{"compound": "Ti3Fe3Sn2", "space_group": "P-6m2", "method": "revTPSS", "DOS within ~0.2 eV of EF [states/eV per atom]": 0.999, "electron spin polarization in an energy window around EF [%]": 2.13, "maximum atom-resolved spin moment [μB]": 2.063}
{"compound": "VMoS3Se", "space_group": "P3m1", "method": "r2SCAN+rVV10", "DOS within ~0.2 eV of EF [states/eV per atom]": 0.092, "electron spin polarization in an energy window around EF [%]": -47.88, "maximum atom-resolved spin moment [μB]": 0.989}
{"compound": "ZrWC", "space_group": "P3m1, No. 156", "method": "DFT (PBEsol)", "DOS within ~0.2 eV of EF [states/eV per atom]": 0.549, "mean magnitude of the group velocity on the Fermi surface [10⁵ m/s]": 2.074}
{"compound": "Pb2BiTaO6", "space_group": "P4/mmm, No. 123", "method": "DFT (r2SCAN)", "remark": "doubtful", "DOS within ~0.2 eV of EF [states/eV per atom]": 0.157}